DFT results

- Sc2O2S (P63/mmc), (10-10) face, half a plane of S termination above ScO, from the bulk band edges: HSE06 CBM depth below vacuum 3.24 eV
- orthorhombic Ag2SO4, (010) face, 2 O termination above Ag, from the bulk band edges: HSE06 CBM depth below vacuum 4.21 eV
- MnCrGeO6 (P42nm), (101) surface, ending in O over Ge, O, O and Mn, from the bulk band edges: r2SCAN+U CBM depth below vacuum 6.95 eV
- Sc2V3O8 (P-1), (01-1) face, O termination above O and ScV, from the bulk band edges: HSE06 CBM depth below vacuum 3.81 eV
- half-Heusler LiCdAs (F-43m), (100) face, half a plane of LiCd termination above As, from the bulk band edges: r²SCAN CBM depth below vacuum 3.09 eV
- AsSe2 (C2/m), (310) surface, ending in Se over Se and As, from the bulk band edges: r2SCAN+rVV10 CBM depth below vacuum 4.55 eV
- juangodoyite Na2Cu(CO3)2, (001) face, NaO termination above CO, from the bulk band edges: r²SCAN CBM depth below vacuum 4.37 eV
- CuIn3P2Te2 (P-4m2), (114) face, CuIn3P2Te2 termination above CuIn3P2Te2, from the bulk band edges: r2SCAN+rVV10 CBM depth below vacuum 4.46 eV